Computed values

formula & symmetry & theory & result \\
\hline
Rh$_4$MgSr & F$\bar{4}$3m & r2SCAN & mean Bader charge on strontium atoms 1.27 e; mean Bader charge on magnesium atoms 1.59 e; mean Bader charge on rhodium atoms -0.71 e \\
PdAgZn6 & P-6m2 & r2SCAN & mean Bader charge on palladium atoms -0.66 e; mean Bader charge on silver atoms -0.39 e; mean Bader charge on zinc atoms 0.18 e \\
Tl$_3$K$_2$RbBr$_6$ & C2/m & r²SCAN+rVV10 & mean Bader charge on rubidium atoms 0.83 e; mean Bader charge on potassium atoms 0.84 e; mean Bader charge on thallium atoms 0.67 e; mean Bader charge on bromine atoms -0.75 e \\
AgInSnS4 & Imma & r2SCAN & mean Bader charge on silver atoms 0.47 e; mean Bader charge on indium atoms 1.45 e; mean Bader charge on tin atoms 1.68 e; mean Bader charge on sulfur atoms -0.90 e \\
CaB$_3$O$_3$(OH)$_5$·H$_2$O & P$\bar{1}$ & r²SCAN+rVV10 & mean Bader charge on calcium atoms 1.65 e; mean Bader charge on hydrogen atoms 0.63 e; mean Bader charge on boron atoms 2.43 e; mean Bader charge on oxygen atoms -1.49 e \\
BiSn$_2$In & P4/mmm & r²SCAN+rVV10 & mean Bader charge on indium atoms 0.11 e; mean Bader charge on tin atoms -0.01 e; mean Bader charge on bismuth atoms -0.10 e \\
Ba$_3$Br$_2$F$_4$ & I4/mmm & r2SCAN & mean Bader charge on barium atoms 1.67 e; mean Bader charge on bromine atoms -0.79 e; mean Bader charge on fluorine atoms -0.86 e \\
Ni$_{12}$Tm$_2$P$_7$ & P$\bar{6}$ & r2SCAN & mean Bader charge on thulium atoms 1.67 e; mean Bader charge on nickel atoms 0.10 e; mean Bader charge on phosphorus atoms -0.65 e \\
Ca3Zn4Ga2 & C2/m & r2SCAN & mean Bader charge on calcium atoms 1.34 e; mean Bader charge on zinc atoms -0.60 e; mean Bader charge on gallium atoms -0.80 e \\
BiRh$_4$Sb$_{12}$ & Im$\bar{3}$ & r2SCAN & mean Bader charge on rhodium atoms -0.57 e; mean Bader charge on bismuth atoms 0.25 e; mean Bader charge on antimony atoms 0.17 e \\
AgLi$_2$AsO$_4$ & I$\bar{4}$2m & r2SCAN & mean Bader charge on lithium atoms 0.90 e; mean Bader charge on silver atoms 0.64 e; mean Bader charge on arsenic atoms 2.78 e; mean Bader charge on oxygen atoms -1.31 e \\
ZnRh$_8$Y$_3$ & R3m & r2SCAN & mean Bader charge on yttrium atoms 1.70 e; mean Bader charge on rhodium atoms -0.68 e; mean Bader charge on zinc atoms 0.33 e \\